pristine Co(0001), Cl atom (bonded to 3 Co of the surface) of reacted ClF3 (split into Cl (on Co) and 3 × F (on Co)), coverage 1.19 per nm²; r2SCAN+rVV10 (remark: other products may be lower); smallest r(Cl–Co) to a substrate atom: 2.28 Å; d_max(Cl–Co) to the surface: 2.41 Å; Δz above the uppermost heavy atom of the adsorbate-free surface: 1.9 Å